Co₄Al₃Ge (Pmmm, #47)
functional: DFT-r2SCAN
formation enthalpy: -0.40 eV/atom

α-CoSn₃
functional: DFT (LDA)
volume per atom: 19.6 Å^3/atom

DyMn₂SiC (Cmcm, #63)
functional: DFT-r2SCAN
remark: 4f moments left out
net magnetic moment per magnetic atom with unconstrained spin directions: 0.00 μB
magnetization allowing for noncollinear spins: 0.00 T

YCuIn (P6̄2m, #189)
functional: r²SCAN+rVV10
bulk modulus K: 86 GPa

Nb₃₆Ga₁₇SiC₁₈ (P6̄m2, #187)
functional: DFT-r2SCAN
volume per atom: 14.4 Å^3/atom

LaVSb₃ (Pbcm, #57)
functional: r²SCAN+rVV10
maximum local moment m_max: 2.05 μB
magnetic polarization J: 0.00 T
magnitude of the spin polarization at the Fermi level: 0.00 %
energy change from FM to the most stable non-FM ordering: -72 meV per magnetic atom

Ga₄V₂O₉ (P3̄c1, #165), (0001) surface plane
functional: r²SCAN+U
surface energy σ: 1.22 J/m^2

Cd₁₆RuSi₁₅N₃₂ (P1, #1)
functional: DFT-r2SCAN
bulk modulus K: 187 GPa

K₄Nb₃O₁₀ (I4/mmm, #139), (001) surface plane
functional: DFT-r2SCAN
r2SCAN E_ads(CH₄, molecular): -0.10 eV

MgCdSi₂P₄ (I4̄2m, #121)
functional: DFT-r2SCAN
static permittivity εs in the screened Coulomb potential of a point charge: 11.1

β-GaS, scheme: MBD-FI, parts: layers
functional: HSE06+MBD-FI (on r²SCAN+rVV10's structures)
HSE06+MBD-FI exfoliation energy: 12.6 meV/Å²

Sr₂YAg₅S₆ (C2/m, #12)
functional: DFT-r2SCAN
magnetic moment: 0.00 μB per atom

Ba₆SrZr(BO₃)₆ (R3̄, #148)
functional: DFT-HSE06
computed band gap: 5.93 eV

MgSc₂S₄ (Fd3̄m, #227), H interstitial defect (Hᵢ)
functional: the study of a defect (r²SCAN+rVV10, against HSE06's band edges)
defect formation energy E_f (EF at midgap, most favorable chemical potentials): 1.37 eV

Te₄O₉ (R3̄, #148)
functional: DFT-HSE06
computed band gap: 3.57 eV

delta-LiV₂O₅
functional: DFT-r2SCAN
bulk modulus K: 78 GPa

Ti₄SiN₃ (P6₃/mmc, #194), (101̄0) surface plane
functional: r²SCAN+rVV10
surface energy σ: 1.96 J/m^2

PaFeAl (C2/m, #12)
functional: DFT-r2SCAN
magnetic moment: 0.00 μB per atom

Hf2Ti2N3 (C2/m), (31-1) surface
functional: DFT-r2SCAN
r2SCAN E_ads(H₂O, molecular): -0.81 eV

pyrochlore Y₂Ir₂O₇
functional: DFT-PBEsol
modulus of rigidity (G): 82 GPa
Young's modulus of elasticity: 218 GPa

Ca₂Rh₃Ga₅ (Ibam, #72), (011) surface plane
functional: DFT-r2SCAN
work function φ: 3.84 eV

Nb₁₂WO₃₃ (C2, #5)
functional: G0W0 with spin-orbit coupling
computed band gap: 3.62 eV

Tm₂MoAl₃ (R3̄m, #166)
functional: DFT-r2SCAN
remark: 4f moments left out; the magnetic order is undecided
magnetic moment: 0.08 μB per atom

SrCaU₂O₈ (R3̄m, #166), Rh replacing Sr (Rh(Sr))
functional: the study of a defect (r²SCAN, against HSE06's band edges)
defect formation energy E_f (EF at midgap, most favorable chemical potentials): 1.12 eV

SrMg₆Zn₃ (P2₁/m, #11)
functional: r²SCAN+rVV10
bulk modulus K: 42 GPa

Li₅RhZn₂ (Pbam, #55)
functional: DFT-r2SCAN
volume per atom: 14.7 Å^3/atom

SrCuTeF (P4/nmm, #129)
functional: DFT-r2SCAN
volume per atom: 20.7 Å^3/atom

Ba₂MoN₃ (Cmce, #64)
functional: DFT-r2SCAN
formation enthalpy: -1.00 eV/atom

In₂AlSb₃ (I4̄m2, #119)
functional: DFT-r2SCAN
magnetic moment: 0.00 μB per atom

BiCu3S4 (Pmn21)
functional: DFT-r2SCAN
density ρ: 5.44 g/cm³
energy above the convex hull of competing phases: 39 meV atom⁻¹
E_coh per atom: 3.51 eV/atom
DOS at EF: 0.78 per eV per atom

C16 Zr2Ni (I4/mcm), neutral Ni vacancy
functional: DFT-r2SCAN
net magnetic moment of the vacancy supercell relative to the pristine supercell: 0.00 μB

La₄SiO₂ (Cmcm, #63), (130) surface plane
functional: DFT-r2SCAN
work function φ: 2.65 eV